{"formula": "IrRu5Sc6", "sg": "Immm, No. 71", "xc": "r2SCAN", "states at the Fermi level [per eV per atom]": 0.62}
{"formula": "Ga5Co2Sr", "sg": "Immm, No. 71", "xc": "r2SCAN", "remark": "metallic, and in good metals electrons carry most of the heat", "bulk over shear modulus": 1.50, "longitudinal sound speed [km/s]": 4.28, "transverse sound speed [km/s]": 2.54, "mean sound speed [km/s]": 2.82, "Debye temperature [K]": 324, "minimum lattice thermal conductivity [W/(m K)]": 0.78}